DFT (PBE) run on AlInGa2O6 (space group R3) finished: conduction-band effective mass = 0.23 m_e
rev-vdW-DF2 run on Sn2SSe3 (space group P21/m), 2D slab, layer count 2 (remark: doubtful) finished: conduction-band effective mass = 0.33 m_e
DFT (PBEsol) run on MgCd2Zn3O6 (space group Cm) finished: conduction-band effective mass = 0.12 m_e
revTPSS run on W2MoTe3SSe2, sheet (remark: doubtful) finished: conduction-band effective mass = 0.53 m_e
rev-vdW-DF2 run on NiTiCl6 (space group R3), sheet, 2 layers (remark: doubtful) finished: conduction-band effective mass = 5.33 m_e
PW91 run on K2ZnS2O6 (space group R-3m) finished: conduction-band effective mass = 0.54 m_e
DFT (PBEsol) run on AlIn3GaP3As2 (space group Pm) (remark: doubtful: the gap is so narrow that the bands may be inverted) finished: conduction-band effective mass = 0.05 m_e
PBEsol+D3 run on CaCdSn2O6 (space group R3) finished: conduction-band effective mass = 0.26 m_e